Calculated properties

Calculations on C6 Nb1 Sc3 Ta2 (space group C2/m) with DFT-PBEsol (remark: without LO-TO splitting) yield a highest-frequency Γ mode without LO–TO splitting of 709 1/cm.

With SevenNet-0 (machine-learned potential), we obtain for Bi1 O8 Sb1 Sc2 (space group Cmmm) (remark: without LO-TO splitting) a highest-frequency Γ mode without LO–TO splitting of 688 1/cm.

Calculations on Ag1 Pt2 Sc4 Zn1 (space group R-3m) with SevenNet-0 (machine-learned potential) (remark: without LO-TO splitting) yield a highest-frequency Γ mode without LO–TO splitting of 199 1/cm.

Calculations on LiCdPSe4 (space group I-4) with MACE-MPA-0 (machine-learned potential) (remark: without LO-TO splitting) yield a highest-frequency Γ mode without LO–TO splitting of 363 1/cm.

With DFT-PBEsol, we obtain for CdHg4STe4 (space group Imm2) (remark: without LO-TO splitting) a highest-frequency Γ mode without LO–TO splitting of 233 1/cm.

Calculations on BeHgS2 (space group I-42d) with MACE-MPA-0+D3(BJ) (machine-learned potential) (remark: without LO-TO splitting) yield a highest-frequency Γ mode without LO–TO splitting of 497 1/cm.

With vdW-DF-cx, we obtain for N4 O1 Sr8 (space group F-43m) (remark: without LO-TO splitting) a highest-frequency Γ mode without LO–TO splitting of 438 1/cm.

Calculations on Sc6 Si1 Zn5 (space group Cmmm) with DFT-PBEsol (remark: without LO-TO splitting) yield a highest-frequency Γ mode without LO–TO splitting of 304 1/cm.